Computed values

hydroxyl-covered monoclinic HfO2(-111) with OH densities of 2.3 nm⁻² (terminal) and 2.3 nm⁻² (bridging), V atom (in C6H14O3V; bonded to 3 O, and to 2 O of the surface) of the adsorbed product of the step O-H* + VO(OiPr)3 → O-VO(OiPr)2* + iPrOH, coverage 0.76 × 10¹⁴ cm⁻² | HSE06 ΔSCF on r²SCAN+rVV10 geometries (remark: not checked against measurements; the product may have lower forms; less sure, as electrons probably drifted into a level that the hole pulls down; less sure for a transition metal in a compound) | core-level V 2p3/2 binding-energy shift (relative to V bonded to 4 O in gaseous VO(OiPr)3): -0.26 eV
OH-terminated α-cristobalite SiO2(101) bearing 4.9 single Si–OH groups per square nanometer, V atom (in Cl3HOV; bonded to O and 3 Cl, and to O of the surface) of the adsorbed product of the step O-H* + VOCl3 → O-VCl3(OH)*, coverage 0.61 × 10¹⁴ cm⁻² | r²SCAN ΔSCF on r²SCAN+rVV10 geometries (remark: not checked against measurements; the product may have lower forms; less sure, as electrons probably drifted into a level that the hole pulls down; less sure for a transition metal in a compound) | shift in vanadium 2p3/2 binding energy from that of vanadium bonded to O and 3 Cl in VOCl3 vapour: -0.51 eV | screening contribution to the V 2p3/2 CLS with respect to V bonded to O and 3 Cl in VOCl3(g): -1.37 eV